## TiZrC₂ [P3̄m1, No. 164]
DFT (PBEsol) results
bulk modulus B: 247 GPa

## Hg₄CdSe₃Te₂ [Imm2, No. 44]
DFT-LDA results
remark: doubtful: it includes the strain energy of another functional's geometry
formation energy from the elements: -0.20 eV/atom

## ZnMgCd₄Se₅Te [Cm, No. 8], (001) in-plane biaxial strain of -2%
N12 results
strain energy per atom: 5.271 meV per atom
half-trace of the in-plane stress tensor (compression negative): -1.379 GPa

## ZnY₆GeN₈ [P4̄2m, No. 111]
r2SCAN meta-GGA results
lowest zone-centre optic mode frequency (negative when imaginary): 88.72 1/cm
lattice thermal conductivity (κxx + κyy + κzz)/3 at 300 K: 4.683 W m⁻¹ K⁻¹
κL (⊥ c, 300 K): 5.036 W m⁻¹ K⁻¹
c-axis κ_lat at 300 K: 3.978 W m⁻¹ K⁻¹
lattice thermal conductivity (κxx + κyy + κzz)/3 at 300 K with one isotope per element: 4.698 W m⁻¹ K⁻¹

## InSc₂C [R3m, No. 160]
RPA@r2SCAN results
formation energy from the elements: -0.62 eV/atom

## PbHgCs₂S₄ [C2, No. 5]
DFT (PBEsol) results
G_VRH: 8.50 GPa
aggregate Young's modulus Y (VRH): 22.56 GPa
Voigt-Reuss-Hill Poisson ratio ν_VRH: 0.327
longitudinal sound velocity vl (polycrystalline): 2.528 km/s
polycrystalline shear wave velocity: 1.283 km/s

## PtSe [P4₂/mmc, No. 131]
PET-MAD-S 1.6 (machine-learned potential) results
mean atomic volume: 21.8 Å³/atom

## GaGdO₃ [C2/m, No. 12]
HISS results
net magnetization: 1.40 μB per atom

## HgAg₂GeSe₄ [I4̄, No. 82]
SCAN results
remark: doubtful: the gap is so narrow that the bands may be crossed or inverted
calculated lowest direct band-gap energy E_dir: 0.100 eV

## Cd₇MgS₈ [P3m1, No. 156]
GW (G₀W₀@r2SCAN) results
calculated lowest direct band-gap energy E_dir: 2.537 eV

## Bi₂In₂CdMg₃ [Fmmm, No. 69]
r2SCAN meta-GGA results
calculated Eg: 0.00 eV

## BiLa₆PSe₄ [C2/m, No. 12]
DFT (PBEsol) results
lowest zone-centre optic mode frequency (negative when imaginary): 69.70 1/cm

## SnPb2O4 [P1]
r2SCAN+rVV10 results
maximum zone-centre phonon frequency ω_max of the modelled cell: 680.9 1/cm
formation energy referenced to the P21/c phases of Sn₃O₄ and Pb₃O₄: -58.33 meV per atom

## CsMg4PAs2 [P4/mmm]
vdW-DF-cx results
ΘD (elastic): 291.2 K

## Ti₂Hf₂P [P3̄m1, No. 164]
DFT (PBEsol) results
bulk modulus B: 114 GPa

## In₂TlRbCl₄ [P2/m, No. 10], +3.6% biaxial strain parallel to (010), zero out-of-plane strain
PET-OMAD-S (machine-learned potential) results
strain energy per atom: 11.22 meV per atom
half-trace of the in-plane stress tensor (compression negative): 1.395 GPa

## BaK₂O₂ [P3̄m1, No. 164]
DFT-LDA results
average electron effective mass: 0.38 m_e

## CaBaTe₂ [P4/mmm, No. 123]
BLYP results
mean atomic volume: 40.8 Å³/atom

## D022 TiAl3 [I4/mmm]
DFT (PBEsol) results
mean atomic volume: 15.6 Å³/atom

## ScCaSe₂ [P4/mmm, No. 123], fixed CaYSe₂ cell
DFT-LDA results
DOS within ~0.2 eV of EF: 0.451 states/eV per atom
average electron speed at the Fermi level: 5.262 10⁵ m/s

## AlGa₃In₃Sb₇ [R3m, No. 160]
DFT (PBEsol) results
formation energy from the elements: -0.08 eV/atom

## Mg5TiAl2 [C222]
r2SCAN meta-GGA results
net magnetization: 0.25 μB per atom

## AgI₃ [R3̄m, No. 166]
HSE06 hybrid DFT results
remark: without LO-TO splitting
ω_max(Γ): 135 1/cm

## SrLi₂Na₂P₂ [R3̄m, No. 166]
DFT-LDA results
calculated lowest direct band-gap energy E_dir: 1.280 eV